Relaxed structures from a DFT study of the reaction O-H* + SiH3(NiPr2) → O-SiH3* + HNiPr2 (first ligand exchange) on hydroxylated β-Ga2O3(010), with 5.8 terminal OH and 5.8 bridging OH per nm²

They can include metastable forms, forms that only their symmetry keeps from distorting, and reference structures, such as a clean host or a free molecule. Many lattices were held, and may come from another functional. Learned potentials proposed many of the starting structures, and made any amorphous part.

A slab (6 C, 48 Ga, 49 H, 1 N, 88 O and 1 Si atoms), relaxed in r2SCAN+rVV10 with the first 64 atoms held:
193
Lattice="11.595 0 0 -2.9132 11.8541 0 0 0 30" pbc="T T F"
H 0.086 2.013 6
H 5.876 2.017 6.003
H 3.481 5.823 6.08
H 9.279 5.826 6.08
H 0.776 6.104 6.14
H 6.575 6.106 6.142
H 3.143 9.469 6.338
H 8.938 9.467 6.337
O 2.661 6.245 6.365
O 8.458 6.245 6.366
O -0.102 5.953 6.536
O 5.697 5.956 6.537
O 2.764 10.25 6.752
O 8.56 10.249 6.75
O -0.211 1.915 6.909
O 5.583 1.913 6.912
H -0.789 7.461 7.335
H 5.008 7.463 7.335
H 4.661 0.448 7.402
H 10.461 0.448 7.402
H -1.98 11.414 7.382
H 3.818 11.414 7.382
H 4.384 3.201 7.571
H 10.173 3.206 7.567
Ga 0.117 4.928 8.009
Ga 5.914 4.929 8.009
Ga 2.827 6.977 7.999
Ga 8.624 6.977 8
O 1.466 0.061 8.066
O 7.263 0.061 8.067
O -1.32 7.886 8.054
O 4.477 7.888 8.054
O 1.3 11.826 8.139
O 7.098 11.827 8.137
O 1.547 3.789 8.156
O 7.344 3.789 8.156
O 4.306 3.982 8.152
O 10.102 3.982 8.155
O 1.374 8.075 8.207
O 7.172 8.075 8.207
Ga 1.709 9.922 8.244
Ga 7.506 9.922 8.243
Ga 1.116 1.959 8.26
Ga 6.912 1.959 8.261
Ga 2.921 4.041 9.534
Ga 8.717 4.042 9.535
Ga 4.236 1.048 9.645
Ga 10.034 1.049 9.644
O 2.686 2.036 9.598
O 8.483 2.036 9.598
O 0.06 5.902 9.586
O 5.857 5.903 9.587
O 2.857 5.961 9.554
O 8.654 5.961 9.555
Ga -0.029 7.827 9.558
Ga 5.768 7.827 9.558
O 0.17 9.835 9.603
O 5.967 9.835 9.604
Ga -1.381 10.825 9.586
Ga 4.416 10.825 9.586
O 2.834 9.941 9.747
O 8.632 9.941 9.747
O 0.026 1.931 9.768
O 5.823 1.93 9.769
O -1.294 7.89 11.047
O 4.503 7.893 11.046
O 1.544 3.85 11.139
O 7.343 3.845 11.141
O 4.15 3.968 11.055
O 9.949 3.969 11.056
Ga -0.037 4.839 11.077
Ga 5.761 4.835 11.071
Ga 2.899 7.003 11.081
Ga 8.696 7.002 11.081
O 1.327 8.016 11.147
O 7.126 8.016 11.149
O 4.275 0.049 11.196
O 10.075 0.046 11.195
Ga 1.326 1.871 11.227
Ga 7.125 1.868 11.228
Ga 1.554 9.993 11.22
Ga 7.353 9.99 11.222
O -1.403 11.814 11.166
O 4.397 11.813 11.167
Ga 2.981 4.043 12.576
Ga 8.785 4.035 12.577
O 0.047 5.908 12.582
O 5.849 5.905 12.572
O 2.819 5.963 12.607
O 8.614 5.955 12.603
Ga -0.127 7.825 12.579
Ga 5.668 7.823 12.579
Ga 4.351 1.069 12.744
Ga 10.153 1.056 12.747
O 2.768 2.059 12.672
O 8.573 2.051 12.677
O 0.095 9.806 12.667
O 5.895 9.805 12.67
Ga -1.476 10.821 12.732
Ga 4.321 10.815 12.732
O 0.169 1.93 12.758
O 5.972 1.926 12.76
O 2.709 9.935 12.761
O 8.508 9.939 12.766
O 4.296 3.99 14.01
O 10.1 4.002 14.022
O -1.419 7.853 14.035
O 4.385 7.857 14.04
Ga 0.087 4.907 14.111
Ga 5.885 4.879 14.084
O 1.641 3.919 14.181
O 7.449 3.902 14.177
Ga 8.595 6.95 14.152
Ga 2.8 6.959 14.162
O 1.237 7.944 14.181
O 7.045 7.95 14.18
Ga 1.44 9.962 14.249
O 4.259 0.039 14.271
O 10.066 0.03 14.281
Ga 1.408 1.908 14.278
Ga 7.212 1.891 14.282
Ga 7.245 9.956 14.257
O -1.442 11.834 14.292
O 4.365 11.821 14.295
Ga 3.222 4.009 15.54
Ga 9.012 4.001 15.537
O 5.938 5.936 15.602
Ga -0.307 7.849 15.556
Ga 5.51 7.836 15.552
O 0.041 9.696 15.619
O 5.851 9.687 15.637
O 0.027 1.977 15.678
O 5.825 1.975 15.675
O 2.774 2.18 15.664
O 8.575 2.171 15.676
O 2.857 5.89 15.704
O 8.658 5.888 15.7
O 0.107 5.956 15.655
Ga 4.206 1.039 15.837
Ga 10.01 1.032 15.845
O 2.725 9.898 15.76
O 8.534 9.891 15.794
Ga -1.405 10.808 15.843
Ga 4.386 10.779 15.844
H -0.05 2.77 16.245
H 5.76 2.757 16.259
H 5.467 5.454 16.327
H -0.36 5.454 16.371
H 3.414 6.418 16.382
H 9.203 6.417 16.372
H 2.19 10.319 16.477
H 7.995 10.336 16.497
O 4.564 4.04 16.888
O 10.346 4.054 16.898
O 4.423 7.433 16.99
O -1.434 7.542 17.022
O 4.418 0.001 17.305
O 10.228 0.002 17.322
H -1.948 8.323 17.259
O -1.241 11.544 17.484
O 4.548 11.563 17.467
H 0.856 0.134 17.749
H 6.67 0.22 17.681
H 1.889 8.346 17.734
H 0.62 11.711 17.695
H 6.426 11.705 17.695
H 10.038 4.012 17.808
H 4.266 4.202 17.789
H 4.23 8.002 17.767
H 6.063 9.282 18.284
H 1.903 6.757 18.505
C 1.663 7.81 18.663
H 0.589 7.884 18.85
H 2.332 10.463 19.055
H 3.596 5.623 19.238
C 6.179 9.271 19.371
N 3.924 8.23 19.604
H 6.762 10.153 19.649
H 5.838 6.366 19.672
H 6.762 8.39 19.654
H 4.36 10.256 19.745
C 2.449 8.433 19.818
C 2.044 9.896 19.943
Si 4.416 6.598 20
H 0.955 9.945 20.021
C 4.825 9.323 20.07
H 2.146 7.926 20.752
H 2.463 10.385 20.824
H 4.198 6.282 21.44
C 5 9.355 21.587
H 5.586 8.496 21.935
H 5.533 10.261 21.891
H 4.039 9.334 22.107

A slab (6 C, 48 Ga, 49 H, 1 N, 88 O and 1 Si atoms), relaxed in r2SCAN+rVV10 with the first 64 atoms held:
193
Lattice="11.595 0 0 -2.9132 11.8541 0 0 0 30" pbc="T T F"
H 0.086 2.013 6
H 5.876 2.017 6.003
H 3.481 5.823 6.08
H 9.279 5.826 6.08
H 0.776 6.104 6.14
H 6.575 6.106 6.142
H 3.143 9.469 6.338
H 8.938 9.467 6.337
O 2.661 6.245 6.365
O 8.458 6.245 6.366
O -0.102 5.953 6.536
O 5.697 5.956 6.537
O 2.764 10.25 6.752
O 8.56 10.249 6.75
O -0.211 1.915 6.909
O 5.583 1.913 6.912
H -0.789 7.461 7.335
H 5.008 7.463 7.335
H 4.661 0.448 7.402
H 10.461 0.448 7.402
H -1.98 11.414 7.382
H 3.818 11.414 7.382
H 4.384 3.201 7.571
H 10.173 3.206 7.567
Ga 0.117 4.928 8.009
Ga 5.914 4.929 8.009
Ga 2.827 6.977 7.999
Ga 8.624 6.977 8
O 1.466 0.061 8.066
O 7.263 0.061 8.067
O -1.32 7.886 8.054
O 4.477 7.888 8.054
O 1.3 11.826 8.139
O 7.098 11.827 8.137
O 1.547 3.789 8.156
O 7.344 3.789 8.156
O 4.306 3.982 8.152
O 10.102 3.982 8.155
O 1.374 8.075 8.207
O 7.172 8.075 8.207
Ga 1.709 9.922 8.244
Ga 7.506 9.922 8.243
Ga 1.116 1.959 8.26
Ga 6.912 1.959 8.261
Ga 2.921 4.041 9.534
Ga 8.717 4.042 9.535
Ga 4.236 1.048 9.645
Ga 10.034 1.049 9.644
O 2.686 2.036 9.598
O 8.483 2.036 9.598
O 0.06 5.902 9.586
O 5.857 5.903 9.587
O 2.857 5.961 9.554
O 8.654 5.961 9.555
Ga -0.029 7.827 9.558
Ga 5.768 7.827 9.558
O 0.17 9.835 9.603
O 5.967 9.835 9.604
Ga -1.381 10.825 9.586
Ga 4.416 10.825 9.586
O 2.834 9.941 9.747
O 8.632 9.941 9.747
O 0.026 1.931 9.768
O 5.823 1.93 9.769
O -1.294 7.889 11.047
O 4.503 7.891 11.046
O 1.545 3.85 11.138
O 7.343 3.846 11.139
O 4.15 3.969 11.054
O 9.949 3.969 11.054
Ga -0.036 4.838 11.077
Ga 5.761 4.835 11.071
Ga 2.898 7.002 11.082
Ga 8.695 7.002 11.081
O 1.327 8.015 11.146
O 7.125 8.015 11.147
O 4.276 0.049 11.196
O 10.075 0.046 11.195
Ga 1.327 1.871 11.227
Ga 7.126 1.868 11.229
Ga 1.554 9.992 11.22
Ga 7.352 9.99 11.221
O -1.402 11.814 11.165
O 4.396 11.813 11.166
Ga 2.982 4.043 12.576
Ga 8.786 4.035 12.576
O 0.049 5.907 12.581
O 5.847 5.904 12.572
O 2.82 5.963 12.609
O 8.615 5.956 12.604
Ga -0.127 7.824 12.579
Ga 5.666 7.822 12.579
Ga 4.352 1.068 12.743
Ga 10.154 1.057 12.746
O 2.769 2.059 12.672
O 8.573 2.052 12.675
O 0.096 9.804 12.666
O 5.895 9.803 12.668
Ga -1.475 10.82 12.731
Ga 4.321 10.815 12.731
O 0.171 1.93 12.757
O 5.973 1.927 12.761
O 2.709 9.934 12.761
O 8.509 9.938 12.763
O 4.297 3.991 14.014
O 10.099 4.002 14.02
O -1.415 7.852 14.039
O 4.385 7.855 14.043
Ga 0.087 4.905 14.11
Ga 5.886 4.881 14.086
O 1.644 3.92 14.183
O 7.449 3.902 14.178
Ga 2.8 6.956 14.166
Ga 8.597 6.953 14.154
O 1.24 7.944 14.186
O 7.044 7.949 14.178
O 4.261 0.039 14.27
O 10.067 0.03 14.279
Ga 1.41 1.908 14.277
Ga 7.212 1.891 14.282
Ga 1.444 9.962 14.251
Ga 7.246 9.956 14.254
O -1.44 11.833 14.291
O 4.366 11.821 14.294
Ga 3.222 4.009 15.543
Ga 9.014 3.998 15.536
O 5.938 5.937 15.605
Ga 5.51 7.837 15.554
Ga -0.301 7.85 15.559
O 0.044 9.698 15.62
O 5.853 9.687 15.635
O 0.027 1.979 15.672
O 5.829 1.968 15.683
O 2.775 2.179 15.664
O 8.578 2.168 15.674
O 2.858 5.891 15.711
O 8.661 5.888 15.701
O 0.108 5.953 15.652
Ga 4.206 1.037 15.837
Ga 10.014 1.028 15.845
O 2.727 9.904 15.765
O 8.536 9.886 15.783
Ga -1.405 10.806 15.842
Ga 4.39 10.781 15.844
H -0.044 2.765 16.249
H 5.757 2.755 16.259
H 5.469 5.454 16.33
H -0.356 5.455 16.372
H 3.414 6.418 16.388
H 9.201 6.411 16.377
H 2.192 10.331 16.48
H 7.999 10.319 16.492
O 4.566 4.037 16.888
O 10.344 4.049 16.899
O 4.429 7.437 16.999
O -1.407 7.532 17.036
O 10.241 0 17.322
H -1.881 8.316 17.333
O 1.5 11.853 17.306
O -1.251 11.533 17.488
O 4.564 11.562 17.468
H 6.704 0.249 17.674
H 0.617 11.705 17.696
H 6.44 11.702 17.7
H 0.838 0.104 17.759
H 10.035 3.997 17.808
H 4.269 4.19 17.791
H 4.229 8.022 17.762
H 1.876 8.446 17.788
H 6.07 9.304 18.289
H 1.849 6.861 18.568
C 1.646 7.922 18.723
H 0.577 8.031 18.924
H 2.419 10.554 19.1
H 3.555 5.668 19.186
C 6.212 9.236 19.37
N 3.929 8.263 19.628
H 6.763 8.319 19.596
H 6.837 10.08 19.675
H 5.784 6.346 19.769
H 4.436 10.267 19.818
C 2.468 8.522 19.865
Si 4.35 6.608 20.012
C 2.119 9.998 19.992
C 4.878 9.31 20.103
H 1.033 10.086 20.08
H 2.16 8.029 20.805
H 2.562 10.471 20.87
H 4.033 6.277 21.431
C 5.082 9.289 21.617
H 5.638 8.397 21.927
H 5.654 10.162 21.942
H 4.128 9.289 22.152

A slab (6 C, 48 Ga, 49 H, 1 N, 88 O and 1 Si atoms), relaxed in r2SCAN+rVV10 with the first 64 atoms held:
193
Lattice="11.595 0 0 -2.9132 11.8541 0 0 0 30" pbc="T T F"
H 0.086 2.013 6
H 5.876 2.017 6.003
H 3.481 5.823 6.08
H 9.279 5.826 6.08
H 0.776 6.104 6.14
H 6.575 6.106 6.142
H 3.143 9.469 6.338
H 8.938 9.467 6.337
O 2.661 6.245 6.365
O 8.458 6.245 6.366
O -0.102 5.953 6.536
O 5.697 5.956 6.537
O 2.764 10.25 6.752
O 8.56 10.249 6.75
O -0.211 1.915 6.909
O 5.583 1.913 6.912
H -0.789 7.461 7.335
H 5.008 7.463 7.335
H 4.661 0.448 7.402
H 10.461 0.448 7.402
H -1.98 11.414 7.382
H 3.818 11.414 7.382
H 4.384 3.201 7.571
H 10.173 3.206 7.567
Ga 0.117 4.928 8.009
Ga 5.914 4.929 8.009
Ga 2.827 6.977 7.999
Ga 8.624 6.977 8
O 1.466 0.061 8.066
O 7.263 0.061 8.067
O -1.32 7.886 8.054
O 4.477 7.888 8.054
O 1.3 11.826 8.139
O 7.098 11.827 8.137
O 1.547 3.789 8.156
O 7.344 3.789 8.156
O 4.306 3.982 8.152
O 10.102 3.982 8.155
O 1.374 8.075 8.207
O 7.172 8.075 8.207
Ga 1.709 9.922 8.244
Ga 7.506 9.922 8.243
Ga 1.116 1.959 8.26
Ga 6.912 1.959 8.261
Ga 2.921 4.041 9.534
Ga 8.717 4.042 9.535
Ga 4.236 1.048 9.645
Ga 10.034 1.049 9.644
O 2.686 2.036 9.598
O 8.483 2.036 9.598
O 0.06 5.902 9.586
O 5.857 5.903 9.587
O 2.857 5.961 9.554
O 8.654 5.961 9.555
Ga -0.029 7.827 9.558
Ga 5.768 7.827 9.558
O 0.17 9.835 9.603
O 5.967 9.835 9.604
Ga -1.381 10.825 9.586
Ga 4.416 10.825 9.586
O 2.834 9.941 9.747
O 8.632 9.941 9.747
O 0.026 1.931 9.768
O 5.823 1.93 9.769
O -1.294 7.893 11.047
O 4.496 7.893 11.039
O 1.545 3.847 11.132
O 7.341 3.845 11.143
O 4.151 3.967 11.055
O 9.948 3.967 11.054
Ga -0.035 4.836 11.075
Ga 5.759 4.836 11.074
Ga 2.893 6.996 11.09
Ga 8.697 7.005 11.08
O 1.327 8.017 11.146
O 7.124 8.017 11.148
O 4.277 0.048 11.194
O 10.071 0.045 11.195
Ga 1.327 1.872 11.228
Ga 7.125 1.868 11.23
Ga 1.555 9.992 11.22
Ga 7.355 9.99 11.221
O -1.402 11.814 11.165
O 4.4 11.813 11.166
Ga 2.983 4.042 12.58
Ga 8.785 4.033 12.576
O 0.04 5.909 12.576
O 5.85 5.909 12.576
O 2.82 5.958 12.611
O 8.612 5.953 12.599
Ga -0.119 7.825 12.578
Ga 5.65 7.824 12.565
Ga 4.353 1.064 12.743
Ga 10.154 1.056 12.746
O 2.773 2.056 12.669
O 8.572 2.052 12.681
O 0.098 9.807 12.668
O 5.894 9.801 12.677
Ga -1.47 10.828 12.735
Ga 4.321 10.819 12.731
O 0.171 1.922 12.758
O 5.977 1.917 12.765
O 2.709 9.945 12.762
O 8.512 9.944 12.764
O 4.306 3.983 14.017
O 10.094 4.003 14.02
O 4.365 7.847 14.033
O -1.415 7.858 14.033
O 1.632 3.909 14.147
Ga 0.088 4.901 14.101
Ga 5.882 4.888 14.092
Ga 8.607 6.947 14.147
O 7.443 3.906 14.19
Ga 2.79 6.89 14.218
O 1.246 7.941 14.186
O 7.051 7.947 14.171
O 4.256 0.041 14.273
O 10.065 0.027 14.282
Ga 1.42 1.926 14.28
Ga 7.21 1.89 14.289
Ga 1.448 9.957 14.251
Ga 7.253 9.956 14.253
O -1.438 11.844 14.297
O 4.375 11.815 14.302
Ga 9.012 4.001 15.537
Ga -0.289 7.845 15.545
Ga 5.525 7.826 15.49
Ga 3.224 4.076 15.556
O 0.099 5.947 15.643
O 5.934 5.953 15.629
O 0.043 9.696 15.619
O 0.034 1.983 15.68
O 5.847 1.951 15.703
O 2.784 2.227 15.673
O 8.583 2.167 15.677
O 8.657 5.893 15.702
O 5.847 9.66 15.654
Ga 10.023 1.034 15.842
Ga 4.199 1.06 15.827
O 2.895 5.895 15.751
O 2.715 9.92 15.781
O 8.534 9.889 15.785
Ga -1.401 10.807 15.84
Ga 4.387 10.77 15.843
H 5.729 2.772 16.232
H -0.034 2.767 16.258
H 5.451 5.438 16.332
H -0.36 5.448 16.364
H 9.208 6.419 16.37
H 8 10.337 16.489
H 2.177 10.376 16.478
H 3.659 6.793 16.641
O 4.649 4.031 16.867
O 10.338 4.054 16.906
O -1.409 7.541 17.024
O 4.339 7.519 16.974
O 4.383 0.014 17.298
H -1.905 8.329 17.277
O 7.325 11.848 17.317
O -1.267 11.522 17.495
O 4.579 11.542 17.476
H 6.785 0.326 17.634
H 1.85 8.31 17.684
H 0.581 11.72 17.674
H 6.428 11.696 17.675
H 0.822 0.102 17.752
H 4.37 4.035 17.788
H 10.026 4.031 17.815
H 4.171 7.876 17.924
H 6.11 9.151 18.126
H 1.866 6.723 18.464
C 1.653 7.783 18.624
H 0.587 7.876 18.846
H 2.462 10.421 18.934
C 6.246 9.061 19.207
H 3.54 5.515 19.272
H 6.766 8.124 19.426
N 3.954 8.112 19.515
H 6.899 9.882 19.516
H 4.478 10.124 19.617
C 2.484 8.403 19.746
C 2.159 9.886 19.837
H 5.769 6.185 19.866
C 4.917 9.18 19.943
H 1.075 9.99 19.925
Si 4.335 6.482 20.066
H 2.184 7.937 20.7
H 2.611 10.374 20.703
H 3.979 6.286 21.495
C 5.124 9.214 21.454
H 5.692 10.104 21.739
H 5.692 8.341 21.798
H 4.174 9.23 21.994

A slab (6 C, 48 Ga, 49 H, 1 N, 88 O and 1 Si atoms), relaxed in r2SCAN+rVV10 with the first 64 atoms held:
193
Lattice="11.595 0 0 -2.9132 11.8541 0 0 0 30" pbc="T T F"
H 0.086 2.013 6
H 5.876 2.017 6.003
H 3.481 5.823 6.08
H 9.279 5.826 6.08
H 0.776 6.104 6.14
H 6.575 6.106 6.142
H 3.143 9.469 6.338
H 8.938 9.467 6.337
O 2.661 6.245 6.365
O 8.458 6.245 6.366
O -0.102 5.953 6.536
O 5.697 5.956 6.537
O 2.764 10.25 6.752
O 8.56 10.249 6.75
O -0.211 1.915 6.909
O 5.583 1.913 6.912
H -0.789 7.461 7.335
H 5.008 7.463 7.335
H 4.661 0.448 7.402
H 10.461 0.448 7.402
H -1.98 11.414 7.382
H 3.818 11.414 7.382
H 4.384 3.201 7.571
H 10.173 3.206 7.567
Ga 0.117 4.928 8.009
Ga 5.914 4.929 8.009
Ga 2.827 6.977 7.999
Ga 8.624 6.977 8
O 1.466 0.061 8.066
O 7.263 0.061 8.067
O -1.32 7.886 8.054
O 4.477 7.888 8.054
O 1.3 11.826 8.139
O 7.098 11.827 8.137
O 1.547 3.789 8.156
O 7.344 3.789 8.156
O 4.306 3.982 8.152
O 10.102 3.982 8.155
O 1.374 8.075 8.207
O 7.172 8.075 8.207
Ga 1.709 9.922 8.244
Ga 7.506 9.922 8.243
Ga 1.116 1.959 8.26
Ga 6.912 1.959 8.261
Ga 2.921 4.041 9.534
Ga 8.717 4.042 9.535
Ga 4.236 1.048 9.645
Ga 10.034 1.049 9.644
O 2.686 2.036 9.598
O 8.483 2.036 9.598
O 0.06 5.902 9.586
O 5.857 5.903 9.587
O 2.857 5.961 9.554
O 8.654 5.961 9.555
Ga -0.029 7.827 9.558
Ga 5.768 7.827 9.558
O 0.17 9.835 9.603
O 5.967 9.835 9.604
Ga -1.381 10.825 9.586
Ga 4.416 10.825 9.586
O 2.834 9.941 9.747
O 8.632 9.941 9.747
O 0.026 1.931 9.768
O 5.823 1.93 9.769
O -1.293 7.893 11.048
O 4.496 7.893 11.04
O 1.545 3.847 11.135
O 7.341 3.844 11.145
O 4.151 3.968 11.056
O 9.948 3.967 11.056
Ga -0.035 4.836 11.075
Ga 5.76 4.836 11.074
Ga 2.893 6.995 11.09
Ga 8.698 7.004 11.08
O 1.328 8.017 11.148
O 7.125 8.017 11.15
O 4.277 0.049 11.195
O 10.072 0.044 11.196
Ga 1.327 1.872 11.229
Ga 7.125 1.868 11.23
Ga 1.556 9.993 11.221
Ga 7.356 9.99 11.222
O -1.402 11.814 11.166
O 4.4 11.813 11.167
Ga 2.983 4.042 12.581
Ga 8.786 4.032 12.578
O 0.041 5.909 12.577
O 5.85 5.91 12.576
O 2.82 5.958 12.611
O 8.613 5.952 12.599
Ga -0.117 7.826 12.579
Ga 5.65 7.824 12.566
Ga 4.354 1.064 12.744
Ga 10.155 1.054 12.747
O 2.773 2.055 12.672
O 8.574 2.051 12.683
O 0.098 9.808 12.671
O 5.895 9.801 12.68
Ga -1.47 10.828 12.737
Ga 4.322 10.82 12.733
O 0.172 1.921 12.761
O 5.978 1.916 12.767
O 2.71 9.946 12.764
O 8.512 9.944 12.768
O 4.307 3.983 14.017
O 10.097 4.004 14.024
O 4.366 7.849 14.033
O -1.416 7.858 14.032
Ga 0.09 4.903 14.103
Ga 5.883 4.886 14.091
Ga 8.607 6.944 14.148
O 1.632 3.91 14.151
O 7.445 3.906 14.188
Ga 2.791 6.893 14.217
O 1.245 7.941 14.186
O 7.054 7.948 14.175
O 4.256 0.041 14.276
O 10.066 0.026 14.284
Ga 1.421 1.925 14.281
Ga 7.212 1.891 14.291
Ga 1.447 9.957 14.252
Ga 7.254 9.956 14.257
O -1.436 11.844 14.301
O 4.376 11.815 14.304
Ga 9.014 4.003 15.541
Ga -0.293 7.845 15.545
Ga 5.527 7.824 15.491
Ga 3.225 4.077 15.556
O 0.101 5.95 15.649
O 5.935 5.95 15.628
O 0.044 9.695 15.625
O 0.038 1.981 15.685
O 5.848 1.956 15.701
O 2.785 2.228 15.677
O 8.584 2.17 15.679
O 2.895 5.897 15.75
O 8.659 5.893 15.703
O 5.85 9.659 15.657
Ga 10.024 1.036 15.843
Ga 4.202 1.064 15.829
O 2.715 9.917 15.781
O 8.534 9.893 15.795
Ga -1.398 10.809 15.845
Ga 4.388 10.768 15.844
H 5.735 2.774 16.235
H -0.031 2.767 16.261
H 5.45 5.434 16.329
H -0.362 5.448 16.366
H 9.213 6.426 16.367
H 7.998 10.348 16.494
H 2.177 10.375 16.476
H 3.657 6.784 16.627
O 4.647 4.034 16.869
O 10.34 4.055 16.91
O -1.431 7.546 17.014
O 4.339 7.513 16.968
H -1.957 8.328 17.221
O 4.39 0.018 17.299
O 7.318 11.852 17.319
O -1.259 11.529 17.497
O 4.574 11.538 17.478
H 6.762 0.299 17.646
H 0.836 0.123 17.749
H 1.845 8.311 17.66
H 0.587 11.725 17.676
H 6.419 11.702 17.673
H 10.026 4.043 17.819
H 4.363 4.059 17.788
H 4.165 7.873 17.914
H 6.098 9.157 18.122
H 1.868 6.716 18.424
C 1.647 7.772 18.594
H 0.58 7.858 18.812
H 2.44 10.413 18.936
C 6.229 9.07 19.203
H 3.539 5.513 19.256
H 6.754 8.137 19.426
N 3.942 8.108 19.503
H 6.876 9.895 19.512
H 4.454 10.123 19.602
C 2.468 8.387 19.727
C 2.134 9.867 19.832
H 5.767 6.191 19.851
C 4.896 9.183 19.933
H 1.048 9.964 19.912
Si 4.332 6.48 20.052
H 2.166 7.908 20.674
H 2.578 10.348 20.706
C 5.098 9.223 21.445
H 3.976 6.28 21.48
H 5.659 10.119 21.726
H 5.67 8.356 21.793
H 4.146 9.235 21.982

A slab (6 C, 48 Ga, 49 H, 1 N, 88 O and 1 Si atoms), relaxed in r2SCAN+rVV10 with the first 64 atoms held:
193
Lattice="11.595 0 0 -2.9132 11.8541 0 0 0 30" pbc="T T F"
H 0.086 2.013 6
H 5.876 2.017 6.003
H 3.481 5.823 6.08
H 9.279 5.826 6.08
H 0.776 6.104 6.14
H 6.575 6.106 6.142
H 3.143 9.469 6.338
H 8.938 9.467 6.337
O 2.661 6.245 6.365
O 8.458 6.245 6.366
O -0.102 5.953 6.536
O 5.697 5.956 6.537
O 2.764 10.25 6.752
O 8.56 10.249 6.75
O -0.211 1.915 6.909
O 5.583 1.913 6.912
H -0.789 7.461 7.335
H 5.008 7.463 7.335
H 4.661 0.448 7.402
H 10.461 0.448 7.402
H -1.98 11.414 7.382
H 3.818 11.414 7.382
H 4.384 3.201 7.571
H 10.173 3.206 7.567
Ga 0.117 4.928 8.009
Ga 5.914 4.929 8.009
Ga 2.827 6.977 7.999
Ga 8.624 6.977 8
O 1.466 0.061 8.066
O 7.263 0.061 8.067
O -1.32 7.886 8.054
O 4.477 7.888 8.054
O 1.3 11.826 8.139
O 7.098 11.827 8.137
O 1.547 3.789 8.156
O 7.344 3.789 8.156
O 4.306 3.982 8.152
O 10.102 3.982 8.155
O 1.374 8.075 8.207
O 7.172 8.075 8.207
Ga 1.709 9.922 8.244
Ga 7.506 9.922 8.243
Ga 1.116 1.959 8.26
Ga 6.912 1.959 8.261
Ga 2.921 4.041 9.534
Ga 8.717 4.042 9.535
Ga 4.236 1.048 9.645
Ga 10.034 1.049 9.644
O 2.686 2.036 9.598
O 8.483 2.036 9.598
O 0.06 5.902 9.586
O 5.857 5.903 9.587
O 2.857 5.961 9.554
O 8.654 5.961 9.555
Ga -0.029 7.827 9.558
Ga 5.768 7.827 9.558
O 0.17 9.835 9.603
O 5.967 9.835 9.604
Ga -1.381 10.825 9.586
Ga 4.416 10.825 9.586
O 2.834 9.941 9.747
O 8.632 9.941 9.747
O 0.026 1.931 9.768
O 5.823 1.93 9.769
O -1.294 7.892 11.046
O 4.498 7.89 11.042
O 1.546 3.848 11.129
O 7.342 3.846 11.142
O 4.151 3.967 11.054
O 9.949 3.967 11.052
Ga -0.034 4.836 11.074
Ga 5.759 4.837 11.075
Ga 2.895 6.992 11.096
Ga 8.696 7.004 11.08
O 1.327 8.015 11.147
O 7.123 8.015 11.149
O 4.278 0.046 11.191
O 10.07 0.042 11.192
Ga 1.329 1.872 11.226
Ga 7.126 1.869 11.228
Ga 1.555 9.99 11.22
Ga 7.354 9.987 11.22
O -1.401 11.813 11.165
O 4.399 11.814 11.164
Ga 2.984 4.043 12.581
Ga 8.786 4.034 12.573
O 0.04 5.908 12.576
O 5.849 5.905 12.58
O 2.823 5.958 12.619
O 8.612 5.954 12.601
Ga -0.118 7.824 12.576
Ga 5.647 7.821 12.577
Ga 4.353 1.066 12.736
Ga 10.153 1.056 12.741
O 2.772 2.053 12.663
O 8.572 2.052 12.679
O 0.098 9.805 12.668
O 5.894 9.8 12.671
Ga -1.471 10.825 12.734
Ga 4.321 10.817 12.726
O 0.17 1.921 12.753
O 5.976 1.92 12.762
O 2.709 9.944 12.761
O 8.512 9.941 12.764
O 4.309 3.964 14.016
O 10.093 3.999 14.019
O -1.416 7.857 14.031
O 4.363 7.852 14.041
O 1.628 3.903 14.136
Ga 0.088 4.897 14.098
Ga 5.876 4.884 14.096
Ga 8.601 6.954 14.146
O 7.442 3.902 14.193
Ga 2.799 6.877 14.242
O 1.253 7.938 14.196
O 7.043 7.946 14.178
Ga 7.247 9.953 14.248
O 4.256 0.04 14.264
O 10.071 0.028 14.276
Ga 1.422 1.927 14.271
Ga 7.209 1.889 14.283
Ga 1.45 9.955 14.25
O -1.438 11.845 14.297
O 4.374 11.818 14.292
Ga 9.005 3.999 15.53
Ga -0.282 7.842 15.536
Ga 5.506 7.83 15.522
Ga 3.224 4.081 15.556
O 0.095 5.94 15.642
O 5.934 5.94 15.631
O 0.044 9.698 15.616
O 5.858 9.681 15.643
O 5.862 1.932 15.725
O 0.04 1.988 15.676
O 2.782 2.227 15.671
O 8.582 2.161 15.679
O 8.661 5.896 15.7
Ga 10.033 1.037 15.83
Ga 4.198 1.061 15.814
O 2.905 5.883 15.764
O 2.71 9.948 15.793
O 8.537 9.882 15.78
Ga -1.402 10.804 15.834
Ga 4.394 10.773 15.832
H -0.032 2.774 16.25
H 5.702 2.777 16.213
H 5.453 5.454 16.345
H -0.365 5.447 16.365
H 9.215 6.41 16.368
H 8.003 10.327 16.482
H 2.171 10.429 16.475
H 3.799 6.945 16.782
O 4.65 3.991 16.879
O 10.324 4.052 16.909
O -1.382 7.551 17.035
O 4.462 7.632 17.072
O 4.333 0.02 17.296
O 10.242 0.018 17.324
H -1.884 8.342 17.264
H 6.942 0.527 17.476
O -1.295 11.495 17.507
O 4.581 11.588 17.455
H 0.515 11.73 17.64
H 6.418 11.714 17.646
H 0.793 0.086 17.745
H 1.912 8.471 17.652
H 4.361 3.79 17.773
H 10.004 3.981 17.812
H 6.176 9.296 18.114
H 4.152 8.188 18.346
H 1.905 6.89 18.438
C 1.7 7.952 18.592
H 0.635 8.057 18.806
H 2.461 10.609 18.947
H 3.58 5.691 19.218
C 6.306 9.253 19.197
N 4.007 8.307 19.456
H 6.84 8.335 19.457
H 6.938 10.099 19.481
H 4.528 10.32 19.591
C 2.517 8.574 19.718
H 5.852 6.36 19.755
C 2.187 10.051 19.845
C 4.974 9.381 19.92
Si 4.422 6.623 19.985
H 1.103 10.137 19.955
H 2.277 8.076 20.669
H 2.647 10.522 20.716
H 4.095 6.522 21.425
C 5.141 9.371 21.43
H 5.692 10.264 21.737
H 5.718 8.503 21.765
H 4.183 9.368 21.956
